Simulation summary

Formula	Space group	System	Method	Remark	Result
wurtzite aluminum nitride	No. 186	Ge incorporated on the N sublattice, N↑ − N↓ equivalent to 2 μB at q = +1 and 1 μB at q = 0	DFT-HSE06	such energies were too low in their lab check	vertical emission energy for recombination of a conduction band electron with the defect in charge state +1 2.46 eV; vertical photoionisation energy for electron release from charge state 0 4.03 eV; photon energy of vertical emission on hole capture at charge 0, if radiative 1.57 eV; E$_{opt}$ (vertical), hole photoionization to the valence band from charge +1 3.13 eV
diamond cubic silicon	-	substitutional Ti dopant, N↑ − N↓ equivalent to 0 μB at q = 0 and 1 μB at q = -1	HISS	such values missed their lab check	vertical emission energy for recombination of a conduction band electron with the defect in charge state 0 0.40 eV; vertical photoionisation energy for electron release from charge state -1 0.47 eV; photon energy of vertical emission on hole capture at charge -1, if radiative 0.95 eV; E$_{opt}$ (vertical), hole photoionization to the valence band from charge 0 1.02 eV
monoclinic hafnium oxide	No. 14	complex of an O-site vacancy and Nb incorporated on the Hf sublattice, 3-fold Hf-coordinated O site, mean distance 2.08 Å, total magnetic moment 0 μB for q = +3 and 1 μB for q = +2	DFT-r2SCAN	the pair isn't bound at some charges; the host also self-traps holes; such energies were too low in their lab check	photon energy of vertical emission on hole capture at charge +2, if radiative 1.24 eV; E$_{opt}$ (vertical), hole photoionization to the valence band from charge +3 3.34 eV
B1 magnesium oxide	-	P incorporated on the O sublattice, N↑ − N↓ equivalent to 1 μB at q = +2 and 2 μB at q = +1	DFT-HSE06	one charge is never the lowest (negative U); a lower electronic state was found; such energies were too low in their lab check	vertical emission energy for recombination of a conduction band electron with the defect in charge state +2 1.47 eV; E$_{opt}$ (vertical), hole photoionization to the valence band from charge +2 5.07 eV